r²SCAN ΔSCF on r²SCAN+rVV10 geometries run on H-terminated Si(100)-(2×1) (one H per dimer atom), Cl atom (bonded to Si of the surface) of the adsorbed product of the step Si-H* + MoCl5 → Si-Cl* + MoHCl4, surface concentration Γ = 0.85 nm⁻² (remark: not checked against measurements; the product may have lower forms) finished: core-level Cl 2p3/2 binding-energy shift (relative to Cl bonded to H in gaseous HCl) = -3.57 eV, initial-state part of the Cl 2p3/2 shift (relative to Cl bonded to H in gaseous HCl) = -0.42 eV, final-state (screening) part of the Cl 2p3/2 shift (relative to Cl bonded to H in gaseous HCl) = -3.15 eV
RPBE ΔSCF on r²SCAN+rVV10 geometries run on bare NiAl(110), Cl atom (bonded to Mo) of intact adsorbed MoOCl4, coverage 1.08 per nm² (remark: not checked against measurements; may be in another magnetic state; at best metastable, as a reacted form is lower; a charge-transfer final state, so the main line may lie higher) finished: core-level Cl 2p3/2 binding-energy shift (relative to Cl bonded to Mo in gaseous MoOCl4, after adding the adsorbate-free surface's work function) = -3.44 eV
HSE06 ΔSCF on r²SCAN+rVV10 geometries run on bare α-Al2O3(0001), Cl atom (in Cl2Hf; bonded to Hf, and to Al of the surface; one of 2 alike) of the adsorbed product of the step HfCl3* → HfCl2* + Cl* (earlier: HfCl4 dissociates at its bond to Cl), coverage 0.73 per nm² (remark: not checked against measurements; the product may have lower forms) finished: core-level Cl 2p3/2 binding-energy shift (relative to Cl bonded to Hf in gaseous HfCl4) = -1.02 eV
HSE06 ΔSCF on r²SCAN+rVV10 geometries run on OH-terminated α-cristobalite SiO₂(101) bearing 4.9 single Si–OH groups per square nanometer, Cl atom (in Cl3HHfInO2; bonded to Hf; one of 2 alike) of the adsorbed product of the step In-O-H* + HfCl4 → In-O-HfCl3* + HCl (earlier: InMe3 binds at O-H and loses Me as CH4, then H2O replaces the grafted group's Me with OH, releasing CH4 (twice)), surface concentration Γ = 0.61 nm⁻² (remark: not checked against measurements; the product may have lower forms) finished: core-level Cl 2p3/2 binding-energy shift (relative to Cl bonded to Hf in gaseous HfCl4) = -1.81 eV